1. ordered Cs0.5Rb0.5YO2 (space group P-6m2), with the lattice vectors of CsRbLa2O4: PBEsol computed min. direct gap 3.015 eV
2. alpha-tin monosulfide, at 2 gigapascals: HSEsol computed min. direct gap 1.312 eV; vs experiment: SnS (orthorhombic, Pnma) at ambient pressure: smallest direct gap = 1.3 eV (approximate)
3. BeSe (space group P4/nmm), +1% uniaxial strain along [100], other dimensions held: r²SCAN+D3(BJ) computed min. direct gap 3.138 eV; vs experiment: unstrained BeSe (zincblende, F-43m): smallest direct gap = 5.5 eV (direct gap at zone centre)
4. ZrGeO4 (space group I41/a), at 5 GPa: HSE06@PBE computed min. direct gap 6.206 eV
5. InGaAlBAs4 (space group I-4), with the lattice vectors of InGaAlBP4: SOGGA computed min. direct gap 0.802 eV
6. ordered Ag2AuTa0.5Nb0.5S4 (space group P-4m2), biaxial ε∥ = -1%, (001) plane: TASK computed min. direct gap 2.080 eV
7. IrGaS (space group Pmn2_1): TASK computed min. direct gap 1.239 eV
8. InGa2As3 (space group Imm2): B1WC computed min. direct gap 0.825 eV